Within N12, PdPt2NiS8 (space group C2/m) (remark: doubtful: it includes the strain energy of another functional's geometry) is found to have a formation energy from the elements of -0.17 eV per atom.

Within SevenNet-l3i5 (machine-learned potential), CaMnAsH (space group P4/nmm) is found to have a formation energy from the elements of -0.46 eV per atom.

Within MACE-MPA-0 (machine-learned potential), Ga₃InPd₁₈Ta₂ (space group I4/mmm) is found to have a formation energy from the elements of -0.50 eV per atom.

Within SevenNet-l3i5 (machine-learned potential), MnWB4 (space group P21/m) is found to have a formation energy from the elements of -0.37 eV per atom.

Within r2SCAN+SOC, GaCuLa (space group P-62m) (remark: doubtful: it includes the strain energy of another functional's geometry) is found to have a formation energy from the elements of -0.45 eV per atom.

Within r2SCAN+rVV10, Sr2PdGa10 (space group I4/mmm) (remark: doubtful: it includes the strain energy of another functional's geometry) is found to have a formation energy from the elements of -0.50 eV per atom.

Within LDA, NiTa₆Ge₂ (space group P-62m) (remark: doubtful: it includes the strain energy of another functional's geometry) is found to have a formation energy from the elements of -0.30 eV per atom.

Bi₂OS₂ (space group C2/m) was studied in PBEsol, where its formation energy from the elements equals -0.66 eV per atom.

PtHf₂Se₄TeS (space group Cm) was studied in r2SCAN+rVV10, where its formation energy from the elements equals -1.12 eV per atom.

Within PBEsol, ScCo2BSi (space group I4mm) is found to have a formation energy from the elements of -0.74 eV per atom.

Hg2ZnO3 (space group Cmc21) was studied in MACE-MPA-0+D3(BJ) (machine-learned potential), where its formation energy from the elements equals -0.76 eV per atom.

Within r2SCAN, Pd3Au2SnAs2 (space group Cm) (remark: doubtful: it relaxed to a cell whose proportions differ from the given one's by over 8%) is found to have a formation energy from the elements of -0.19 eV per atom.

Within PBEsol, Mo₁₀NbTa₃Ti₂ (space group Pmmm) is found to have a formation energy from the elements of -0.14 eV per atom.

lead(IV) sulfide (space group Pa-3) was studied in mBEEF (remark: doubtful: it includes the strain energy of another functional's geometry), where its formation energy from the elements equals -0.33 eV per atom.

Within r2SCAN, RbCa2Cl5 (space group Immm) is found to have a formation energy from the elements of -2.62 eV per atom.

Within PBEsol, K3GaH6 (space group Fm-3m) is found to have a formation energy from the elements of -0.12 eV per atom.

AlCuF₆ (space group R-3) was studied in PBEsol, where its formation energy from the elements equals -2.36 eV per atom.

Within SevenNet-0 (machine-learned potential), a sheet of HfSeTe (space group P-3m1) (1 layer) (remark: doubtful: it includes the strain energy of another functional's geometry) is found to have a formation energy from the elements of -1.09 eV per atom.

Within HSE06, ordered Mg₀.₇₅Zn₀.₂₅Se (space group I-42m) is found to have a formation energy from the elements of -1.27 eV per atom.

InAlHf₆P₂ (space group Amm2) was studied in MS-B86bl (remark: doubtful: it includes the strain energy of another functional's geometry), where its formation energy from the elements equals -0.62 eV per atom.

B2 AgLa was studied in PBEsol, where its formation energy from the elements equals -0.22 eV per atom.

Hg₃BeS₄ (space group P-43m) was studied in optB86b-vdW, where its formation energy from the elements equals -0.41 eV per atom.

Ag₄Si (space group P-42₁c) was studied in r2SCAN (remark: doubtful: it includes the strain energy of another functional's geometry), where its formation energy from the elements equals 0.11 eV per atom.

Within r2SCAN, SnPt₇Pd (space group Imm2) is found to have a formation energy from the elements of -0.18 eV per atom.